Relaxed structures from a DFT study of an N vacancy near the interface of pseudomorphic Al0.5Ga0.5N on GaN(0001)

They can include metastable forms and reference structures, such as a clean host or a free molecule. Learned potentials proposed many of the starting structures, and made any amorphous part.

A periodic cell (Al40Ga120N159, charge +1), relaxed in HSE06:
319
Lattice="12.7344 0 0 0 11.0283 0 0 0 25.6158" pbc="T T T"
N 0.001 1.839 0.724
N 3.18 1.838 0.679
N 6.366 1.839 0.723
N 9.547 1.837 0.68
N 1.589 4.593 0.679
N 4.774 4.595 0.722
N 7.953 4.593 0.677
N 11.143 4.596 0.724
N 6.362 7.35 0.677
N 3.184 7.353 0.723
N 9.55 7.353 0.724
N 12.731 7.35 0.68
N 1.592 10.111 0.724
N 4.771 10.108 0.679
N 7.958 10.11 0.724
N 11.139 10.108 0.681
Ga 4.769 0.916 1.339
Ga 11.135 0.916 1.338
Ga 3.176 3.673 1.341
Ga 9.543 3.673 1.337
Ga 1.585 6.43 1.339
Ga 7.951 6.429 1.337
Ga 6.36 9.186 1.337
Ga 12.727 9.187 1.339
Ga 1.595 0.922 1.353
Ga 7.962 0.921 1.351
Ga 0.003 3.679 1.352
Ga 6.37 3.679 1.351
Ga 4.778 6.436 1.352
Ga 11.145 6.436 1.351
Ga 3.187 9.193 1.352
Ga 9.553 9.193 1.351
N 1.592 0.92 3.304
N 4.772 0.918 3.296
N 7.959 0.92 3.304
N 11.139 0.918 3.296
N 0 3.677 3.304
N 3.18 3.675 3.297
N 6.367 3.677 3.304
N 9.547 3.675 3.295
N 1.589 6.432 3.296
N 4.775 6.434 3.304
N 7.955 6.432 3.295
N 11.143 6.434 3.304
N 3.184 9.191 3.304
N 6.363 9.189 3.295
N 9.551 9.191 3.304
N 12.731 9.189 3.296
Ga 3.183 1.839 3.938
Ga 6.365 1.838 3.934
Ga 9.55 1.839 3.937
Ga 12.732 1.838 3.935
Ga 1.591 4.596 3.938
Ga 4.773 4.595 3.935
Ga 7.958 4.596 3.937
Ga 11.14 4.595 3.934
Ga -0.001 7.353 3.938
Ga 3.181 7.352 3.935
Ga 6.367 7.353 3.937
Ga 9.548 7.352 3.933
Ga 1.589 10.109 3.935
Ga 4.775 10.11 3.937
Ga 7.956 10.109 3.933
Ga 11.142 10.11 3.937
N -0.001 1.838 5.893
N 3.183 1.839 5.895
N 6.366 1.838 5.893
N 9.55 1.839 5.894
N 1.591 4.596 5.895
N 4.774 4.595 5.894
N 7.958 4.595 5.894
N 11.142 4.595 5.893
N 0 7.353 5.895
N 3.182 7.352 5.893
N 6.366 7.353 5.894
N 9.55 7.352 5.892
N 1.591 10.11 5.894
N 4.774 10.11 5.895
N 7.957 10.109 5.892
N 11.142 10.11 5.895
Ga 1.59 0.919 6.527
Ga 4.775 0.92 6.527
Ga 7.957 0.919 6.526
Ga 11.142 0.92 6.527
Ga 3.183 3.677 6.528
Ga 6.366 3.676 6.527
Ga 9.55 3.677 6.527
Ga 12.733 3.676 6.527
Ga 1.591 6.434 6.528
Ga 4.774 6.433 6.527
Ga 7.958 6.434 6.526
Ga 11.141 6.433 6.527
Ga 0 9.191 6.527
Ga 3.182 9.191 6.527
Ga 6.366 9.191 6.526
Ga 9.549 9.19 6.525
N 1.591 0.92 8.489
N 4.775 0.92 8.487
N 7.958 0.92 8.488
N 11.143 0.92 8.486
N 0 3.676 8.489
N 3.183 3.677 8.488
N 6.366 3.676 8.489
N 9.551 3.677 8.486
N 1.592 6.434 8.487
N 4.774 6.434 8.489
N 7.958 6.434 8.485
N 11.142 6.433 8.488
N 0 9.191 8.486
N 3.183 9.191 8.49
N 6.366 9.191 8.486
N 9.55 9.191 8.487
Ga -0.001 1.839 9.12
Ga 3.184 1.839 9.117
Ga 6.365 1.838 9.119
Ga 9.552 1.839 9.114
Ga 1.592 4.596 9.117
Ga 4.774 4.595 9.119
Ga 7.96 4.596 9.115
Ga 11.142 4.595 9.119
Ga 0.001 7.353 9.116
Ga 3.182 7.352 9.119
Ga 6.368 7.353 9.115
Ga 9.549 7.352 9.117
Ga 1.59 10.11 9.119
Ga 4.776 10.111 9.116
Ga 7.958 10.109 9.117
Ga 11.143 10.111 9.115
N -0.001 1.839 11.086
N 3.186 1.841 11.079
N 6.364 1.837 11.084
N 9.553 1.84 11.075
N 1.595 4.597 11.079
N 4.773 4.594 11.084
N 7.961 4.597 11.076
N 11.142 4.594 11.084
N 0.003 7.354 11.078
N 3.18 7.351 11.085
N 6.369 7.354 11.076
N 9.549 7.351 11.08
N 1.589 10.111 11.084
N 4.777 10.113 11.078
N 7.957 10.108 11.08
N 11.145 10.112 11.075
Ga 1.595 0.923 11.707
Ga 4.772 0.919 11.716
Ga 7.962 0.92 11.7
Ga 11.14 0.918 11.712
Ga 0.003 3.679 11.707
Ga 3.182 3.676 11.714
Ga 6.37 3.678 11.702
Ga 9.549 3.675 11.712
Ga 1.589 6.432 11.716
Ga 4.778 6.435 11.703
Ga 7.957 6.433 11.711
Ga 11.144 6.435 11.702
Ga 3.185 9.193 11.702
Ga 6.365 9.19 11.712
Ga 9.553 9.192 11.7
Ga 12.732 9.191 11.713
N 1.628 0.942 13.672
N 4.743 0.905 13.694
N 7.991 0.937 13.659
N 11.114 0.903 13.685
N 0.036 3.697 13.672
N 3.155 3.661 13.692
N 6.397 3.696 13.665
N 9.522 3.66 13.685
N 1.563 6.413 13.694
N 7.929 6.417 13.684
N 4.806 6.451 13.665
N 11.173 6.452 13.661
N 3.214 9.21 13.662
N 6.337 9.174 13.684
N 9.582 9.209 13.659
N 12.706 9.175 13.686
Ga 0.001 1.84 14.273
Al 3.185 1.846 14.268
Ga 6.374 1.839 14.269
Al 9.551 1.838 14.258
Al 1.598 4.594 14.269
Ga 4.778 4.597 14.27
Al 7.96 4.597 14.258
Ga 11.145 4.599 14.271
Ga 3.187 7.357 14.269
Al 6.369 7.353 14.257
Ga 9.553 7.356 14.271
Al 12.732 7.354 14.258
Ga 1.595 10.112 14.271
Al 4.776 10.109 14.258
Ga 7.963 10.111 14.27
Al 11.141 10.11 14.258
N 3.157 1.836 16.191
N 9.52 1.82 16.158
N 0.029 1.856 16.238
N 6.4 1.854 16.234
N 1.576 4.575 16.192
N 4.806 4.613 16.247
N 7.928 4.577 16.159
N 11.175 4.613 16.237
N 6.335 7.333 16.158
N 12.701 7.336 16.16
N 3.212 7.374 16.235
N 9.579 7.369 16.234
N 1.622 10.131 16.237
N 4.744 10.091 16.159
N 7.989 10.126 16.233
N 11.109 10.093 16.158
Al 1.592 0.924 16.788
Ga 4.781 0.909 16.787
Al 7.969 0.919 16.792
Ga 11.131 0.914 16.797
Al 0.002 3.677 16.788
Ga 3.193 3.683 16.84
Al 6.381 3.675 16.786
Ga 9.543 3.67 16.793
Ga 1.582 6.444 16.787
Al 4.781 6.446 16.786
Ga 7.952 6.429 16.795
Al 11.145 6.438 16.792
Al 3.189 9.198 16.791
Ga 6.363 9.184 16.794
Al 9.556 9.193 16.793
Ga 12.722 9.191 16.792
N 1.623 0.943 18.689
N 7.994 0.936 18.689
N 0.032 3.693 18.689
N 6.394 3.687 18.685
N 4.799 6.45 18.686
N 11.174 6.453 18.691
N 3.216 9.212 18.69
N 9.584 9.21 18.69
N 4.76 0.885 18.753
N 11.112 0.904 18.76
N 9.513 3.655 18.757
N 1.552 6.439 18.754
N 7.925 6.411 18.757
N 6.338 9.163 18.757
N 12.697 9.18 18.756
Ga 6.388 1.836 19.334
Al 9.543 1.833 19.33
Ga 12.732 1.839 19.339
Ga 4.796 4.606 19.305
Al 7.953 4.594 19.329
Ga 11.123 4.606 19.332
Al 6.367 7.346 19.329
Ga 3.192 7.366 19.334
Ga 9.553 7.36 19.331
Al 12.707 7.369 19.331
Ga 1.591 10.096 19.333
Al 4.781 10.082 19.331
Ga 7.969 10.111 19.331
Al 11.13 10.11 19.33
Al 3.192 1.693 19.351
Al 1.466 4.676 19.351
N 3.147 1.823 21.203
N 9.513 1.817 21.221
N 1.559 4.572 21.203
N 7.918 4.573 21.217
N 6.327 7.327 21.217
N 12.697 7.332 21.219
N 4.738 10.089 21.219
N 11.105 10.089 21.221
N 0.027 1.855 21.291
N 6.396 1.853 21.287
N 4.789 4.604 21.258
N 11.171 4.612 21.288
N 3.21 7.372 21.287
N 9.578 7.368 21.289
N 1.62 10.129 21.288
N 7.986 10.124 21.29
Al 1.585 0.919 21.869
Ga 4.777 0.907 21.87
Al 7.966 0.918 21.866
Ga 11.125 0.91 21.868
Ga 3.172 3.671 21.863
Al 6.372 3.674 21.858
Ga 9.535 3.667 21.866
Al 12.727 3.673 21.869
Ga 1.579 6.442 21.871
Al 4.776 6.439 21.858
Ga 7.947 6.426 21.864
Al 11.142 6.437 21.867
Al 3.187 9.196 21.868
Ga 6.358 9.181 21.866
Al 9.553 9.192 21.866
Ga 12.717 9.187 21.868
N 6.395 3.697 23.748
N 4.807 6.448 23.748
N 1.627 0.94 23.754
N 4.737 0.9 23.816
N 7.991 0.939 23.757
N 11.107 0.9 23.82
N 0.035 3.697 23.754
N 3.145 3.655 23.808
N 9.514 3.656 23.818
N 1.555 6.411 23.816
N 7.922 6.413 23.817
N 11.175 6.453 23.756
N 3.216 9.209 23.756
N 6.33 9.169 23.818
N 9.584 9.21 23.757
N 12.699 9.171 23.819
Ga 0.003 1.841 24.394
Al 3.177 1.835 24.403
Ga 6.372 1.842 24.392
Al 9.544 1.835 24.401
Al 1.584 4.592 24.403
Ga 4.778 4.597 24.393
Al 7.951 4.593 24.398
Ga 11.144 4.599 24.393
Al 6.361 7.348 24.398
Al 12.726 7.35 24.402
Ga 3.189 7.354 24.393
Ga 9.553 7.356 24.393
Ga 1.596 10.111 24.395
Al 4.769 10.105 24.401
Ga 7.962 10.111 24.393
Al 11.136 10.107 24.402

A periodic cell (Al40Ga120N159, net moment 1 μB), relaxed in HSE06:
319
Lattice="12.7344 0 0 0 11.0283 0 0 0 25.6158" pbc="T T T"
N 0.008 1.845 0.719
N 3.186 1.843 0.677
N 6.372 1.843 0.725
N 9.554 1.843 0.68
N 1.595 4.6 0.677
N 4.782 4.603 0.722
N 7.964 4.601 0.685
N 11.151 4.602 0.723
N 0.004 7.357 0.678
N 3.188 7.361 0.727
N 6.372 7.36 0.686
N 9.559 7.359 0.726
N 1.598 10.119 0.719
N 4.777 10.116 0.677
N 7.966 10.117 0.726
N 11.146 10.114 0.679
Ga 1.601 0.928 1.345
Ga 4.773 0.922 1.334
Ga 7.968 0.928 1.348
Ga 11.143 0.922 1.331
Ga 0.011 3.684 1.345
Ga 3.184 3.68 1.331
Ga 6.376 3.685 1.345
Ga 9.552 3.679 1.335
Ga 1.591 6.435 1.334
Ga 4.785 6.442 1.345
Ga 7.96 6.437 1.337
Ga 11.153 6.441 1.347
Ga 0 9.193 1.331
Ga 3.192 9.201 1.346
Ga 6.366 9.196 1.335
Ga 9.561 9.199 1.347
N 1.595 0.923 3.301
N 4.775 0.921 3.294
N 7.963 0.923 3.303
N 11.143 0.921 3.293
N 0.004 3.68 3.301
N 3.184 3.678 3.293
N 6.371 3.68 3.301
N 9.552 3.678 3.295
N 1.591 6.435 3.294
N 4.779 6.437 3.301
N 7.96 6.436 3.296
N 11.147 6.437 3.302
N 0 9.192 3.292
N 3.187 9.195 3.301
N 6.367 9.193 3.295
N 9.555 9.194 3.303
Ga 0.001 1.84 3.93
Ga 3.186 1.842 3.933
Ga 6.368 1.841 3.93
Ga 9.554 1.841 3.934
Ga 1.595 4.598 3.933
Ga 4.776 4.597 3.929
Ga 7.962 4.598 3.933
Ga 11.144 4.597 3.93
Ga 0.003 7.355 3.933
Ga 3.185 7.354 3.929
Ga 6.37 7.356 3.933
Ga 9.552 7.354 3.931
Ga 1.592 10.112 3.93
Ga 4.778 10.113 3.934
Ga 7.96 10.112 3.931
Ga 11.146 10.113 3.933
N 3.183 1.838 5.891
N 6.366 1.838 5.889
N 9.55 1.838 5.891
N 12.733 1.838 5.889
N 1.591 4.595 5.891
N 4.774 4.595 5.889
N 7.959 4.595 5.891
N 11.141 4.595 5.89
N -0.001 7.352 5.891
N 3.182 7.352 5.888
N 6.367 7.352 5.891
N 9.55 7.352 5.891
N 1.591 10.109 5.889
N 4.775 10.109 5.892
N 7.958 10.109 5.89
N 11.142 10.109 5.891
Ga 1.59 0.918 6.523
Ga 4.775 0.919 6.524
Ga 7.957 0.918 6.525
Ga 11.141 0.919 6.524
Ga 3.183 3.676 6.524
Ga 6.365 3.676 6.524
Ga 9.55 3.676 6.525
Ga 12.733 3.676 6.524
Ga 1.591 6.433 6.524
Ga 4.774 6.432 6.524
Ga 7.958 6.433 6.526
Ga 11.141 6.432 6.525
Ga -0.001 9.19 6.524
Ga 3.182 9.189 6.524
Ga 6.367 9.189 6.525
Ga 9.549 9.189 6.525
N 1.587 0.915 8.483
N 4.772 0.915 8.482
N 7.955 0.915 8.485
N 11.138 0.916 8.481
N 3.18 3.673 8.481
N 6.363 3.673 8.484
N 9.546 3.673 8.483
N 12.729 3.673 8.483
N 1.588 6.43 8.482
N 4.771 6.429 8.484
N 7.955 6.429 8.484
N 11.138 6.429 8.485
N 3.18 9.185 8.483
N 6.364 9.185 8.482
N 9.546 9.186 8.485
N 12.73 9.186 8.481
Ga 3.181 1.835 9.114
Ga 6.362 1.835 9.119
Ga 9.547 1.835 9.116
Ga 12.728 1.834 9.116
Ga 1.588 4.592 9.115
Ga 4.77 4.591 9.118
Ga 7.955 4.591 9.119
Ga 11.136 4.59 9.119
Ga 3.179 7.346 9.119
Ga 6.363 7.348 9.118
Ga 9.545 7.348 9.119
Ga 12.731 7.348 9.115
Ga 1.587 10.104 9.115
Ga 4.773 10.105 9.114
Ga 7.954 10.105 9.119
Ga 11.139 10.106 9.115
N 3.18 1.831 11.07
N 6.36 1.833 11.079
N 9.546 1.834 11.074
N 12.724 1.831 11.075
N 1.587 4.59 11.071
N 4.765 4.586 11.077
N 7.952 4.589 11.077
N 11.132 4.587 11.079
N 3.177 7.342 11.08
N 6.361 7.344 11.076
N 9.541 7.344 11.079
N 12.73 7.346 11.073
N 1.583 10.098 11.074
N 4.772 10.102 11.07
N 7.95 10.102 11.079
N 11.138 10.104 11.072
Ga 1.584 0.911 11.697
Ga 4.769 0.909 11.71
Ga 7.954 0.914 11.706
Ga 11.133 0.912 11.715
Ga 3.174 3.667 11.714
Ga 6.357 3.673 11.714
Ga 9.539 3.669 11.719
Ga 12.729 3.671 11.705
Ga 1.583 6.424 11.716
Ga 4.77 6.422 11.713
Ga 7.95 6.424 11.719
Ga 11.137 6.427 11.706
Ga 3.18 9.183 11.702
Ga 6.359 9.18 11.716
Ga 9.546 9.185 11.705
Ga 12.725 9.181 11.714
N 1.608 0.923 13.648
N 4.744 0.889 13.674
N 7.981 0.93 13.661
N 11.102 0.894 13.683
N 3.14 3.643 13.678
N 0.021 3.686 13.66
N 6.378 3.69 13.671
N 9.508 3.653 13.688
N 1.555 6.405 13.684
N 4.796 6.43 13.671
N 7.921 6.406 13.687
N 11.164 6.442 13.661
N 3.208 9.198 13.657
N 6.331 9.16 13.683
N 9.573 9.2 13.66
N 12.695 9.163 13.681
Al 3.174 1.819 14.244
Ga 6.361 1.834 14.279
Al 9.54 1.831 14.265
Ga 12.729 1.831 14.273
Al 1.587 4.581 14.266
Ga 4.748 4.575 14.311
Al 7.942 4.586 14.274
Ga 11.136 4.588 14.281
Ga 3.18 7.344 14.278
Al 6.356 7.338 14.268
Ga 9.544 7.346 14.279
Al 12.726 7.341 14.262
Ga 1.587 10.1 14.272
Al 4.769 10.097 14.26
Ga 7.953 10.103 14.278
Al 11.134 10.101 14.263
N 3.142 1.76 16.123
N 0.021 1.848 16.233
N 9.509 1.815 16.162
N 6.388 1.852 16.239
N 1.546 4.57 16.161
N 7.904 4.569 16.172
N 11.161 4.602 16.241
N 6.325 7.318 16.163
N 12.694 7.324 16.158
N 3.207 7.362 16.236
N 9.572 7.363 16.239
N 1.609 10.107 16.231
N 4.742 10.073 16.157
N 7.981 10.121 16.237
N 11.103 10.085 16.16
N 4.748 4.579 16.282
Al 1.585 0.903 16.783
Ga 4.763 0.899 16.78
Al 7.955 0.92 16.801
Ga 11.125 0.909 16.801
Al 0.002 3.673 16.799
Al 6.341 3.676 16.823
Ga 9.526 3.667 16.806
Ga 1.58 6.421 16.788
Al 4.767 6.42 16.814
Ga 7.941 6.422 16.809
Al 11.141 6.429 16.799
Al 3.184 9.185 16.796
Ga 6.354 9.172 16.804
Al 9.549 9.189 16.799
Ga 12.716 9.174 16.799
Ga 3.105 3.583 16.911
N 1.603 0.911 18.683
N 4.742 0.91 18.745
N 7.987 0.95 18.697
N 0.05 3.702 18.699
N 6.377 3.715 18.716
N 4.83 6.496 18.7
N 11.178 6.452 18.694
N 3.216 9.215 18.692
N 9.584 9.214 18.695
N 11.107 0.905 18.762
N 9.514 3.663 18.767
N 1.57 6.422 18.751
N 7.931 6.423 18.77
N 6.341 9.188 18.765
N 12.695 9.164 18.761
Ga 0.004 1.843 19.327
Al 3.159 1.794 19.27
Al 9.541 1.841 19.332
Ga 6.37 1.864 19.335
Al 1.594 4.624 19.325
Al 7.943 4.601 19.339
Ga 11.147 4.603 19.334
Al 12.726 7.348 19.329
Ga 3.207 7.361 19.335
Al 6.374 7.367 19.34
Ga 9.561 7.362 19.334
Ga 1.592 10.094 19.332
Al 4.77 10.109 19.327
Ga 7.969 10.127 19.333
Al 11.135 10.108 19.33
Ga 4.726 4.64 19.387
N 9.521 1.826 21.226
N 3.148 1.852 21.166
N 1.573 4.575 21.207
N 7.939 4.586 21.232
N 12.71 7.335 21.222
N 6.345 7.353 21.233
N 4.743 10.106 21.22
N 11.114 10.095 21.223
N 0.032 1.862 21.286
N 6.403 1.868 21.296
N 11.183 4.62 21.294
N 3.224 7.381 21.297
N 9.59 7.378 21.296
N 1.627 10.136 21.291
N 7.997 10.139 21.295
N 4.847 4.645 21.367
Al 1.601 0.937 21.846
Ga 4.768 0.933 21.846
Al 7.969 0.931 21.865
Ga 11.136 0.918 21.861
Al 0.013 3.682 21.857
Ga 3.203 3.695 21.852
Al 6.395 3.691 21.882
Ga 9.551 3.678 21.865
Ga 1.596 6.438 21.859
Ga 7.957 6.438 21.868
Al 11.156 6.443 21.864
Al 4.798 6.463 21.887
Al 3.194 9.205 21.863
Ga 6.364 9.203 21.865
Al 9.561 9.201 21.864
Ga 12.729 9.191 21.861
N 1.638 0.952 23.743
N 4.742 0.913 23.808
N 8.001 0.948 23.76
N 11.116 0.907 23.819
N 0.045 3.705 23.752
N 3.157 3.664 23.814
N 6.419 3.701 23.775
N 9.527 3.665 23.823
N 1.566 6.419 23.816
N 7.932 6.423 23.827
N 4.818 6.475 23.778
N 11.185 6.461 23.759
N 3.224 9.221 23.757
N 6.339 9.185 23.823
N 9.592 9.218 23.759
N 12.707 9.178 23.819
Ga 0.014 1.849 24.382
Al 3.186 1.848 24.394
Ga 6.378 1.847 24.39
Al 9.554 1.844 24.397
Al 1.597 4.599 24.394
Ga 4.791 4.609 24.382
Al 7.967 4.602 24.404
Ga 11.158 4.605 24.387
Al 0.004 7.357 24.395
Ga 3.194 7.368 24.393
Al 6.373 7.364 24.405
Ga 9.564 7.363 24.39
Ga 1.603 10.124 24.382
Al 4.776 10.12 24.393
Ga 7.972 10.122 24.39
Al 11.145 10.114 24.396

A periodic cell (Al40Ga120N159, charge -1), relaxed in HSE06:
319
Lattice="12.7344 0 0 0 11.0283 0 0 0 25.6158" pbc="T T T"
N 0.014 1.841 0.719
N 3.194 1.834 0.677
N 6.383 1.833 0.737
N 9.562 1.834 0.682
N 1.602 4.593 0.676
N 4.791 4.594 0.72
N 7.976 4.594 0.691
N 11.162 4.594 0.718
N 0.012 7.348 0.671
N 3.192 7.351 0.723
N 6.38 7.35 0.689
N 9.567 7.352 0.726
N 1.604 10.108 0.724
N 4.784 10.103 0.684
N 7.974 10.108 0.729
N 11.153 10.107 0.678
Ga 1.608 0.922 1.337
Ga 4.78 0.913 1.33
Ga 7.978 0.919 1.349
Ga 11.152 0.915 1.327
Ga 0.019 3.678 1.342
Ga 3.193 3.672 1.322
Ga 6.384 3.678 1.341
Ga 9.563 3.672 1.33
Ga 1.597 6.427 1.328
Ga 4.79 6.433 1.337
Ga 7.968 6.43 1.334
Ga 11.162 6.433 1.338
Ga 0.007 9.184 1.325
Ga 3.198 9.189 1.343
Ga 6.374 9.186 1.334
Ga 9.569 9.192 1.344
N 1.598 0.92 3.297
N 4.778 0.918 3.294
N 7.967 0.919 3.305
N 11.147 0.918 3.291
N 0.007 3.677 3.3
N 3.187 3.675 3.289
N 6.375 3.677 3.301
N 9.556 3.675 3.294
N 1.594 6.432 3.291
N 4.782 6.435 3.299
N 7.963 6.433 3.296
N 11.15 6.434 3.298
N 0.003 9.188 3.29
N 3.19 9.191 3.301
N 6.371 9.19 3.297
N 9.558 9.191 3.302
Ga 0.004 1.838 3.926
Ga 3.189 1.839 3.928
Ga 6.371 1.838 3.927
Ga 9.558 1.839 3.932
Ga 1.599 4.596 3.928
Ga 4.779 4.595 3.925
Ga 7.965 4.596 3.93
Ga 11.147 4.595 3.927
Ga 0.006 7.353 3.929
Ga 3.187 7.352 3.926
Ga 6.372 7.353 3.931
Ga 9.555 7.352 3.928
Ga 1.595 10.109 3.924
Ga 4.78 10.11 3.932
Ga 7.963 10.108 3.931
Ga 11.149 10.11 3.929
N 3.182 1.84 5.887
N 6.365 1.84 5.887
N 9.549 1.84 5.89
N 12.732 1.84 5.885
N 1.59 4.598 5.887
N 4.773 4.597 5.885
N 7.957 4.598 5.889
N 11.14 4.597 5.887
N 3.182 7.355 5.886
N 6.365 7.355 5.889
N 9.548 7.354 5.887
N 12.732 7.355 5.888
N 1.59 10.111 5.884
N 4.774 10.112 5.89
N 7.956 10.111 5.89
N 11.14 10.111 5.888
Ga 1.59 0.921 6.52
Ga 4.773 0.922 6.524
Ga 7.955 0.921 6.525
Ga 11.14 0.921 6.522
Ga 3.182 3.679 6.521
Ga 6.364 3.678 6.523
Ga 9.547 3.679 6.523
Ga 12.731 3.678 6.521
Ga 1.59 6.436 6.521
Ga 4.772 6.435 6.522
Ga 7.956 6.435 6.524
Ga 11.139 6.436 6.521
Ga 3.181 9.193 6.522
Ga 6.364 9.192 6.526
Ga 9.548 9.192 6.524
Ga 12.732 9.194 6.521
N 1.584 0.922 8.477
N 4.767 0.923 8.48
N 7.948 0.922 8.484
N 11.132 0.923 8.477
N 3.174 3.68 8.476
N 6.356 3.679 8.481
N 9.537 3.68 8.478
N 12.723 3.68 8.478
N 1.583 6.44 8.476
N 4.767 6.437 8.479
N 7.948 6.437 8.481
N 11.131 6.439 8.478
N 3.175 9.196 8.48
N 6.357 9.194 8.482
N 9.54 9.194 8.483
N 12.726 9.198 8.476
Ga 3.175 1.843 9.115
Ga 6.355 1.842 9.124
Ga 9.541 1.842 9.117
Ga 12.724 1.838 9.113
Ga 1.582 4.601 9.111
Ga 4.764 4.599 9.118
Ga 7.946 4.599 9.12
Ga 11.127 4.6 9.112
Ga 3.176 7.358 9.116
Ga 6.356 7.356 9.121
Ga 9.537 7.356 9.12
Ga 12.723 7.36 9.11
Ga 1.582 10.114 9.119
Ga 4.767 10.115 9.121
Ga 7.947 10.112 9.123
Ga 11.133 10.114 9.117
N 3.171 1.845 11.066
N 6.348 1.843 11.081
N 9.536 1.844 11.07
N 12.717 1.835 11.066
N 1.574 4.606 11.062
N 4.755 4.599 11.071
N 7.938 4.601 11.074
N 11.115 4.602 11.065
N 3.172 7.361 11.07
N 6.35 7.357 11.075
N 9.528 7.357 11.076
N 12.715 7.367 11.061
N 1.577 10.116 11.076
N 4.763 10.118 11.076
N 7.939 10.112 11.08
N 11.128 10.117 11.07
Ga 1.581 0.929 11.712
Ga 4.754 0.926 11.728
Ga 7.943 0.925 11.712
Ga 11.124 0.924 11.719
Ga 3.163 3.682 11.714
Ga 6.343 3.684 11.72
Ga 9.526 3.681 11.718
Ga 12.709 3.679 11.684
Ga 1.573 6.45 11.699
Ga 4.759 6.433 11.719
Ga 7.936 6.437 11.724
Ga 11.127 6.441 11.703
Ga 3.171 9.198 11.713
Ga 6.347 9.191 11.727
Ga 9.536 9.197 11.71
Ga 12.718 9.2 11.719
N 12.719 3.692 13.62
N 1.539 6.45 13.647
N 4.721 0.914 13.691
N 7.969 0.94 13.662
N 11.092 0.91 13.681
N 1.609 0.951 13.662
N 3.115 3.672 13.665
N 6.359 3.702 13.67
N 9.488 3.664 13.679
N 4.78 6.443 13.669
N 7.903 6.422 13.687
N 11.151 6.462 13.652
N 3.196 9.218 13.664
N 6.315 9.171 13.692
N 9.563 9.214 13.661
N 12.688 9.193 13.682
Al 1.539 4.62 14.207
Ga 6.349 1.847 14.293
Al 9.528 1.844 14.271
Al 3.161 1.869 14.293
Ga 12.722 1.85 14.278
Ga 4.723 4.587 14.332
Al 7.923 4.598 14.273
Ga 11.117 4.604 14.274
Al 6.333 7.345 14.287
Ga 3.168 7.359 14.286
Ga 9.529 7.358 14.284
Al 12.712 7.368 14.26
Ga 1.582 10.13 14.295
Al 4.754 10.119 14.277
Ga 7.94 10.113 14.289
Al 11.123 10.119 14.27
N 1.41 4.658 16.039
N 9.502 1.823 16.165
N 0.018 1.866 16.235
N 3.142 1.858 16.181
N 6.387 1.852 16.241
N 7.89 4.578 16.16
N 11.115 4.625 16.225
N 6.297 7.315 16.183
N 3.196 7.371 16.241
N 9.551 7.376 16.238
N 12.665 7.374 16.152
N 4.73 10.095 16.167
N 7.968 10.121 16.244
N 11.092 10.105 16.163
N 4.731 4.578 16.282
N 1.614 10.152 16.255
Ga 4.747 0.931 16.81
Al 7.951 0.92 16.811
Ga 11.126 0.928 16.808
Al 1.613 0.965 16.829
Al 6.332 3.677 16.827
Ga 9.504 3.678 16.811
Al 12.696 3.703 16.77
Ga 1.544 6.446 16.773
Ga 7.924 6.422 16.816
Al 11.126 6.449 16.795
Al 3.18 9.194 16.812
Ga 6.336 9.171 16.817
Al 9.543 9.198 16.805
Ga 12.715 9.211 16.81
Al 4.74 6.387 16.852
Ga 2.955 3.744 16.977
N 8.018 0.913 18.704
N 1.707 1.006 18.729
N 6.497 3.666 18.697
N 12.707 3.701 18.67
N 4.787 6.343 18.743
N 1.539 6.447 18.737
N 11.173 6.468 18.691
N 3.228 9.193 18.706
N 9.594 9.209 18.7
N 4.798 0.854 18.764
N 11.133 0.905 18.767
N 9.529 3.654 18.77
N 7.934 6.404 18.775
N 6.339 9.126 18.775
N 12.718 9.202 18.77
Al 1.574 4.588 19.161
Ga 6.405 1.836 19.339
Al 9.561 1.831 19.333
Ga 0.039 1.859 19.323
Al 7.975 4.584 19.347
Ga 11.138 4.611 19.33
Ga 3.205 7.317 19.33
Al 6.338 7.285 19.343
Ga 9.555 7.359 19.334
Al 12.728 7.368 19.324
Ga 1.634 10.145 19.334
Al 4.786 10.077 19.338
Ga 7.967 10.093 19.335
Al 11.146 10.114 19.334
Al 3.342 1.912 19.392
Ga 4.747 4.315 19.427
N 1.612 4.545 21.115
N 9.538 1.814 21.23
N 7.961 4.57 21.245
N 6.354 7.328 21.24
N 12.716 7.325 21.22
N 4.76 10.078 21.236
N 11.123 10.085 21.23
N 3.172 1.79 21.278
N 6.426 1.849 21.313
N 0.051 1.85 21.29
N 11.2 4.614 21.295
N 3.232 7.361 21.299
N 9.597 7.367 21.3
N 1.638 10.121 21.299
N 8.006 10.119 21.301
N 4.878 4.625 21.419
Al 0.049 3.678 21.822
Ga 3.227 3.668 21.84
Ga 1.608 6.399 21.818
Al 1.614 0.913 21.865
Ga 4.798 0.901 21.877
Al 7.987 0.915 21.867
Ga 11.155 0.912 21.857
Al 6.416 3.673 21.901
Ga 9.573 3.666 21.866
Al 4.807 6.434 21.878
Ga 7.965 6.421 21.869
Al 11.165 6.434 21.858
Ga 0.009 9.177 21.854
Al 3.203 9.183 21.861
Ga 6.376 9.174 21.864
Al 9.572 9.189 21.864
N 0.065 3.698 23.733
N 1.639 0.933 23.765
N 4.765 0.892 23.838
N 8.018 0.932 23.767
N 11.129 0.897 23.821
N 3.164 3.654 23.821
N 6.44 3.682 23.796
N 9.544 3.652 23.829
N 1.573 6.399 23.796
N 7.943 6.41 23.833
N 4.827 6.466 23.783
N 11.194 6.451 23.757
N 3.232 9.208 23.762
N 6.352 9.168 23.829
N 9.604 9.207 23.763
N 12.717 9.165 23.819
Ga 0.024 1.844 24.375
Al 3.196 1.835 24.386
Ga 6.396 1.831 24.399
Al 9.568 1.832 24.396
Al 1.611 4.588 24.387
Ga 4.801 4.596 24.367
Al 7.983 4.59 24.407
Ga 11.177 4.594 24.374
Al 0.017 7.342 24.381
Al 6.381 7.35 24.404
Ga 3.199 7.35 24.379
Ga 9.574 7.352 24.386
Ga 1.611 10.109 24.383
Al 4.787 10.1 24.398
Ga 7.982 10.107 24.388
Al 11.157 10.104 24.391
